Calculated properties

1. monoclinic HfO2 (P21/c), Ba on Hf's site next to a vacancy of O, on the O site with 3 Hf neighbours at a mean 2.08 Å, net spin 1 μB at charge +1 and 0 μB at charge 0: r2SCAN (remark: one charge is never the lowest (negative U); the host also self-traps holes; such energies were too low in their lab check) vertical photoionization energy (hole release from charge +1) 1.21 eV
2. non-crystalline In-Zn oxide of metal composition In:Zn = 1:2, In atom (bonded to 6 O at 2.15 to 2.28 Å), defect-free, quenched sample 5: r2SCAN (remark: such values missed their lab check, which had only other elements; a learned potential made the glass) quadrupole coupling C_Q of ¹¹⁵In -54 MHz, field-gradient asymmetry η 0.17
3. α-Al2O3 (R-3c), N on O's site next to Si on Al's site, charge +1, spin 1/2, about C1 symmetry: PBEsol on HSE06 geometries net spin on all the Al atoms 0.03 electrons, net spin on all the N atoms 0.73 electrons, net spin on all the O atoms 0.24 electrons, net spin on all the Si atoms 0.00 electrons
4. amorphous In-Ga-Zn oxide (In:Ga:Zn = 1:2:1), O atom (bonded to 2 Ga and 1 Zn; 2.48 Å from the defect) at an O vacancy holding two H (charge 0; as two H on metals; the missing O was bonded to 2 In, 1 Ga and 1 Zn; nearest metals Zn at 2.1 Å, In at 2.2 Å, Ga at 2.3 Å, In at 2.4 Å and In at 3.3 Å): r2SCAN (remark: such values missed their lab check; a learned potential made the glass) quadrupole coupling C_Q of ¹⁷O 4.14 MHz, field-gradient asymmetry η 0.85
5. a-InGaZnO (In:Ga:Zn = 3:2:1), O atom (bonded to 2 In and 1 Ga at 1.85 to 2.15 Å), defect-free, quenched sample 6: HSE06 on r²SCAN geometries (remark: such values missed their lab check; a learned potential made the glass) quadrupole coupling C_Q of ¹⁷O 5.58 MHz
6. interstitial Au in amorphous Ta2N, relaxed from the largest voids, mean over sites: RPBE on r²SCAN geometries (remark: not checked against measurements; a learned potential made the glass; an estimate, as the glass settled further at some sites) solution energy (against bulk Au) 0.61 eV
7. (101) surface of α-cristobalite SiO2 with 4.9 Q³ silanols/nm², band of the antisymmetric N-C stretch of CH3 bonded to N (mixed with the rock of CH3 bonded to N; the lower in wavenumber of 2 such; one mode per cell) at the reacting site after the step O-H* + HfCp(NMe2)3 → O-Hf(C5H5)(NMe2)2* + HNMe2, 1.6 nm² cell: r²SCAN+rVV10 (remark: the product may have lower forms) mean length of the stretching bonds 1.462 Å, Cartesian force constant between the bond's two atoms (along the bond) 19.1 eV/Å², share of the named motion in the band 49 %
8. a-InGaZnO (In:Ga:Zn = 1:4:1), Ga atom (bonded to 4 O; 3.12 Å from the defect) at an O vacancy (charge +2; the missing O was bonded to 1 In and 3 Ga; nearest metals Ga at 2.1 Å, Ga at 2.2 Å, Ga at 2.3 Å, In at 2.5 Å and Ga at 3.1 Å): HSE06 on r²SCAN geometries (remark: such values missed their lab check; a learned potential made the glass; includes a lasting rearrangement of the glass) quadrupole coupling C_Q of ⁷¹Ga 5.8 MHz
9. clean (100) surface of copper, C atom (bonded to H and 2 C, and to Cu of the surface; one of 3 alike) of intact adsorbed Ru(EtCp)2, coverage 0.99 per nm²: r²SCAN+rVV10 (remark: partly dissociated, with a bond stretched by over 18%) bond length C-H 1.08 Å, bond length C-C 1.43 Å, bond length C-Cu (to the surface) 2.23 Å, height above the adsorbate-free surface's top heavy atom 2.2 Å
10. shorted BaTiO3-based FeCAP (P4mm phase, (001) orientation) with Fe(001) electrodes, 16 cation planes thick, ending in TiO2 below and BaO above, bcc Fe strained to fit the film, abrupt single-domain model, polarized away from the top interface, reached by spontaneous reversal from the opposite polarity, planes counted from the interface that the polarization points away from: r²SCAN+rVV10 (remark: not checked against measurements) mean cation Bader charge in cation plane 7 1.56 e, mean cation Bader charge in cation plane 8 2.29 e, mean cation Bader charge in cation plane 9 1.56 e, mean cation Bader charge in cation plane 10 2.29 e, mean cation Bader charge in cation plane 11 1.56 e, mean cation Bader charge in cation plane 12 2.29 e
11. copper(I) oxide (Pn-3m), point defect N_O, net spin 1 μB at charge 0 and 0 μB at charge -1: HSE06 + one-dimensional multiphonon theory (remark: from an extrapolated curve; other routes probably dominate; such values missed their lab check badly, and real capture can be far faster) direct multiphonon capture cross-section at 300 K (hole capture at charge -1) 5.2e-20 cm², direct multiphonon capture cross-section at 150 K (hole capture at charge -1) 2e-20 cm², direct multiphonon capture cross-section at 450 K (hole capture at charge -1) 1.8e-19 cm², direct multiphonon capture coefficient at 300 K (hole capture at charge -1) 4.4e-13 cm³/s, activation energy of the capture cross-section near 300 K (hole capture at charge -1) 0.06 eV
12. gallium(III) nitride, point defect Pb_Ga, charge -1, no free-carrier scattering, 1e20 defects/cm³: PBEsol (partly with r²SCAN force constants) + T-matrix and Boltzmann transport (remark: the same calculation in r2SCAN missed its lab check on dopants that give free carriers) mean phonon-defect scattering rate from the mass change alone (1 THz) 0.22 ns⁻¹, mean phonon-defect scattering rate from the mass change alone (1.5 THz) 1.5 ns⁻¹, mean phonon-defect scattering rate from the mass change alone (2 THz) 7.4 ns⁻¹, mean phonon-defect scattering rate from the mass change alone (3 THz) 150 ns⁻¹, mean phonon-defect scattering rate from the mass change alone (4 THz) 56 ns⁻¹, mean phonon-defect scattering rate from the mass change alone (6 THz) 33 ns⁻¹
13. elementary step *CO → *C + *O on Mo(321) in the presence of 9.0 preadsorbed CO per nm², 1.11 nm² cell: harmonic transition-state theory on optB88-vdW//rev-vdW-DF2 (remark: the same calculation in rev-vdW-DF2 missed its lab check on clean surfaces' barriers; the surface itself rearranges; the layer rearranges into a lower form than its reference; the layer has a lower arrangement that the search missed; counts from the reactant's rearranged layer; the search may have missed a lower arrangement of the layer; no saddle was found on the path) log10 of the forward rate constant in s⁻¹ (200 °C) 13.0, log10 of the forward rate constant in s⁻¹ (300 °C) 13.1, log10 of the forward rate constant in s⁻¹ (400 °C) 13.1
14. amorphous HfO2 film with TiN(001) top and bottom electrodes, Ti atom (bonded to 5 N at 2.03 to 2.12 Å; 2.2 Å from the defect's centre; 2.1 Å into the electrode from the electrode's other outer plane) at an N vacancy (4.2 Å into the electrode from the electrode's outer plane) in a stack: PBEsol ΔSCF on r²SCAN geometries (remark: atoms' shifts narrowly missed their lab check; one small model of the interface; the stack has a lower, rebuilt form) core-level Ti 2p3/2 binding energy (from the Fermi level, calibrated to one measured line) 455.22 eV, core-level Ti 2p binding-energy shift (relative to the mean line inside the electrode without the defect) -0.39 eV, initial-state part of the Ti 2p shift (relative to the mean line inside the electrode without the defect) -0.43 eV, final-state (screening) part of the Ti 2p shift (relative to the mean line inside the electrode without the defect) 0.04 eV
15. monoclinic zirconium dioxide, point defect Cr_Zr, charge -1, spin 3/2, about C1 symmetry, nucleus: O with 1 Cr at 1.94 Å and 2 Zr at 2.05 to 2.07 Å, 1.94 Å from the atom with the most spin: PBEsol on HSE06 geometries isotropic ¹⁷O hyperfine coupling a 1.99 MHz, axial ¹⁷O hyperfine coupling b (A∥ = a + 2b) 2.08 MHz, quadrupole coupling eQVzz/h of ¹⁷O -2.05 MHz, net spin on the atom (in its Voronoi cell) 0.015 electrons
16. AlH(N(CH3)2) adsorbed on Al/Cu-terminated η2-CuAl(001) (axes b < c < a): RPBE//rev-vdW-DF2 (remark: the same calculation in rev-vdW-DF2 missed its lab check) formation energy (against Al(s), CH4(g), NH3(g) and H2(g)) 1.43 eV